Simulation summary

Q: What does r²SCAN give for a neutral vacant Pd site (Va<sub>Pd</sub>) (site 1 of 5) in tetragonal Pd<sub>12</sub>VY<sub>3</sub> (P4/mmm, No. 123) (32-atom supercell)?
A: The density of states within about 0.4 eV of the Fermi level is 0.463 states/eV per atom.

Q: What does GGA-PBEsol give for a Mn-for-Co substitution (Mn<sub>Co</sub>) (site 1 of 7) in trigonal Co<sub>7</sub>Ru<sub>5</sub> (P3m1, No. 156) (with 4.76% manganese) (remark: doubtful)?
A: The density of states within about 0.4 eV of the Fermi level is 1.111 states/eV per atom, the spin polarisation near the Fermi level is -15.03 %, the net spin moment of the cell is 23.57 μB and the largest spin moment on one atom is 1.869 μB.

Task: estimate the r²SCAN result for Ni substituting for Al in TiCu2Al (Fm-3m) (1 in 8).
Answer: density of states within about 0.4 eV of the Fermi level 0.389 states/eV per atom

Q: What does GGA-PBEsol give for a neutral Al-on-Cu antisite (site 3 of 3) in Ca2Cu4Zn3Al (P-4m2) (30-atom cell)?
A: The density of states within about 0.4 eV of the Fermi level is 0.429 states/eV per atom.